Q: What does HSE06 hybrid DFT give for phosphorus incorporated on the oxygen sublattice in rutile SnO₂ (P4₂/mnm) (remark: this charge state isn't settled)?
A: The nearest-neighbor P-O distance (charge state +5) is 1.60 Å, the off-center displacement of P (charge state +5) is 1.66 Å, the nearest-neighbor P-O distance (charge state +3) is 1.64 Å, the off-center displacement of P (charge state +3) is 1.37 Å, the nearest-neighbor P-O distance (charge state +1) is 1.70 Å and the off-center displacement of P (charge state +1) is 0.92 Å.

Q: What does HSE06 hybrid DFT give for phosphorus incorporated on the aluminum sublattice in YAG (Y₃Al₅O₁₂) (Ia3̄d) (Wyckoff 24d, CN = 4 (O), d_avg = 1.77 Å)?
A: The nearest-neighbor P-O distance (charge state +2) is 1.54 Å, the off-center displacement of P (charge state +2) is 0.00 Å, the nearest-neighbor P-O distance (charge state 0) is 1.59 Å and the off-center displacement of P (charge state 0) is 1.07 Å.

Task: estimate the r2SCAN meta-GGA result for an interstitial phosphorus atom in sinoite (Si₂ON₂).
Answer: nearest-neighbor P-O distance (charge state +3) 1.73 Å, nearest-neighbor P-O distance (charge state +2) 1.81 Å, nearest-neighbor P-N distance (charge state +1) 1.95 Å, nearest-neighbor P-O distance (charge state 0) 1.53 Å, nearest-neighbor P-O distance (charge state -1) 1.58 Å and nearest-neighbor P-Si distance (charge state -3) 2.28 Å

Q: What does r2SCAN meta-GGA give for phosphorus incorporated on the hafnium sublattice in monoclinic HfO₂ (P2₁/c)?
A: The nearest-neighbor P-O distance (charge state +1) is 1.54 Å, the off-center displacement of P (charge state +1) is 0.66 Å, the nearest-neighbor P-O distance (charge state -1) is 1.63 Å and the off-center displacement of P (charge state -1) is 0.60 Å.

Task: estimate the r2SCAN meta-GGA result for P on Zr's site in PbZrO3 (Pbam).
Answer: nearest-neighbor P-O distance (charge state +1) 1.54 Å, off-center displacement of P (charge state +1) 0.76 Å, nearest-neighbor P-O distance (charge state -1) 1.60 Å and off-center displacement of P (charge state -1) 0.64 Å

Q: What does DD-RSH-CAM give for interstitial P in wurtzite BeO (P63mc) (remark: the guest may have taken a host atom's site; this charge state isn't settled)?
A: The nearest-neighbor P-O distance (charge state +3) is 1.59 Å and the nearest-neighbor P-Be distance (charge state -3) is 1.90 Å.

Task: estimate the r2SCAN meta-GGA result for P on Zn's site in wurtzite ZnO (P63mc).
Answer: nearest-neighbor P-O distance (charge state +3) 1.56 Å and off-center displacement of P (charge state +3) 0.03 Å

Q: What does HSE06 hybrid DFT give for an interstitial phosphorus atom in tetragonal BaTiO₃ (P4mm) (remark: the perfect host is probably unstable at 0 K)?
A: The nearest-neighbor P-O distance (charge state +5) is 1.52 Å, the nearest-neighbor P-O distance (charge state +3) is 1.54 Å and the nearest-neighbor P-O distance (charge state -1) is 1.61 Å.

Q: What does DD-RSH-CAM give for interstitial P in alpha-quartz GeO2 (P3121) (remark: this charge state isn't settled)?
A: The nearest-neighbor P-O distance (charge state +5) is 1.49 Å, the nearest-neighbor P-O distance (charge state +4) is 1.51 Å, the nearest-neighbor P-O distance (charge state +1) is 1.52 Å and the nearest-neighbor P-O distance (charge state -1) is 1.54 Å.

Q: What does DD-RSH-CAM give for phosphorus incorporated on the titanium sublattice in tetragonal PbTiO₃ (P4mm)?
A: The nearest-neighbor P-O distance (charge state +1) is 1.52 Å, the off-center displacement of P (charge state +1) is 0.51 Å, the nearest-neighbor P-O distance (charge state 0) is 1.51 Å, the off-center displacement of P (charge state 0) is 0.52 Å, the nearest-neighbor P-O distance (charge state -1) is 1.56 Å and the off-center displacement of P (charge state -1) is 0.48 Å.

Task: estimate the HSE06 hybrid DFT result for P on Li's site in ferroelectric LiNbO3 (R3c).
Answer: nearest-neighbor P-O distance (charge state +4) 1.71 Å, off-center displacement of P (charge state +4) 0.27 Å, nearest-neighbor P-O distance (charge state +2) 1.64 Å, off-center displacement of P (charge state +2) 0.52 Å, nearest-neighbor P-O distance (charge state +1) 1.64 Å and off-center displacement of P (charge state +1) 0.53 Å

Task: estimate the HSE06 hybrid DFT result for interstitial P in HfSiO4 (I41/amd).
Answer: nearest-neighbor P-O distance (charge state +5) 1.50 Å, nearest-neighbor P-O distance (charge state +3) 1.54 Å, nearest-neighbor P-O distance (charge state +1) 1.59 Å, nearest-neighbor P-O distance (charge state -1) 1.87 Å, nearest-neighbor P-Si distance (charge state -3) 2.13 Å and nearest-neighbor P-Si distance (charge state -5) 2.12 Å

Task: estimate the DD-RSH-CAM result for phosphorus incorporated on the oxygen sublattice in fluorite CeO₂ (remark: this charge state isn't settled).
Answer: nearest-neighbor P-O distance (charge state +7) 1.52 Å, off-center displacement of P (charge state +7) 1.62 Å, nearest-neighbor P-O distance (charge state +5) 1.58 Å, off-center displacement of P (charge state +5) 0.43 Å, nearest-neighbor P-Ce distance (charge state -1) 2.56 Å and off-center displacement of P (charge state -1) 0.00 Å

Q: What does DD-RSH-CAM give for an interstitial phosphorus atom in ferroelectric LiTaO₃?
A: The nearest-neighbor P-O distance (charge state +5) is 1.70 Å, the nearest-neighbor P-O distance (charge state +3) is 1.64 Å, the nearest-neighbor P-O distance (charge state -1) is 1.74 Å and the nearest-neighbor P-Li distance (charge state -3) is 2.27 Å.

Q: What does DD-RSH-CAM give for interstitial P in WO3 (P21/c) (remark: this charge state isn't settled)?
A: The nearest-neighbor P-O distance (charge state +5) is 1.50 Å, the nearest-neighbor P-O distance (charge state +3) is 1.64 Å and the nearest-neighbor P-O distance (charge state +2) is 1.61 Å.

Q: What does r2SCAN meta-GGA give for phosphorus incorporated on the yttrium sublattice in rhombohedral YOF (R3̄m)?
A: The nearest-neighbor P-O distance (charge state +2) is 1.53 Å, the off-center displacement of P (charge state +2) is 0.86 Å, the nearest-neighbor P-O distance (charge state 0) is 1.66 Å and the off-center displacement of P (charge state 0) is 0.57 Å.

Q: What does DD-RSH-CAM give for phosphorus incorporated on the hafnium sublattice in monoclinic HfZrO₄ (P2₁) (ordered alloy)?
A: The nearest-neighbor P-O distance (charge state +1) is 1.53 Å, the off-center displacement of P (charge state +1) is 0.69 Å, the nearest-neighbor P-O distance (charge state -1) is 1.62 Å and the off-center displacement of P (charge state -1) is 0.62 Å.

Q: What does HSE06 hybrid DFT give for phosphorus incorporated on the oxygen sublattice in α-quartz SiO₂ (remark: this charge state isn't settled)?
A: The nearest-neighbor P-O distance (charge state +1) is 1.84 Å, the off-center displacement of P (charge state +1) is 1.11 Å, the nearest-neighbor P-Si distance (charge state 0) is 2.15 Å, the off-center displacement of P (charge state 0) is 0.75 Å, the nearest-neighbor P-Si distance (charge state -1) is 2.08 Å and the off-center displacement of P (charge state -1) is 0.78 Å.

Task: estimate the r2SCAN meta-GGA result for phosphorus incorporated on the oxygen sublattice in corundum-type Ga₂O₃.
Answer: nearest-neighbor P-O distance (charge state +3) 1.64 Å, off-center displacement of P (charge state +3) 1.30 Å, nearest-neighbor P-O distance (charge state +1) 1.72 Å, off-center displacement of P (charge state +1) 0.84 Å, nearest-neighbor P-Ga distance (charge state -1) 2.14 Å and off-center displacement of P (charge state -1) 0.08 Å

Task: estimate the r2SCAN meta-GGA result for phosphorus incorporated on the niobium sublattice in zeta-Nb₂O₅.
Answer: nearest-neighbor P-O distance (charge state -2) 1.59 Å and off-center displacement of P (charge state -2) 0.45 Å

Q: What does r2SCAN meta-GGA give for interstitial P in Pb2ZrTiO6 (R3m)?
A: The nearest-neighbor P-O distance (charge state +5) is 1.62 Å, the nearest-neighbor P-O distance (charge state +3) is 1.58 Å and the nearest-neighbor P-O distance (charge state -1) is 1.68 Å.

Task: estimate the r2SCAN meta-GGA result for phosphorus incorporated on the tantalum sublattice in B-Ta₂O₅ (C2/c).
Answer: nearest-neighbor P-O distance (charge state 0) 1.50 Å, off-center displacement of P (charge state 0) 1.62 Å, nearest-neighbor P-O distance (charge state -2) 1.61 Å and off-center displacement of P (charge state -2) 0.43 Å

Task: estimate the r2SCAN meta-GGA result for an interstitial phosphorus atom in polar orthorhombic ZrO₂ (remark: this charge state isn't settled).
Answer: nearest-neighbor P-O distance (charge state +5) 1.69 Å, nearest-neighbor P-O distance (charge state +3) 1.57 Å and nearest-neighbor P-O distance (charge state +1) 1.66 Å

Task: estimate the r2SCAN meta-GGA result for phosphorus incorporated on the lanthanum sublattice in A-La₂O₃.
Answer: nearest-neighbor P-O distance (charge state +2) 1.54 Å, off-center displacement of P (charge state +2) 0.85 Å, nearest-neighbor P-O distance (charge state 0) 1.64 Å and off-center displacement of P (charge state 0) 0.09 Å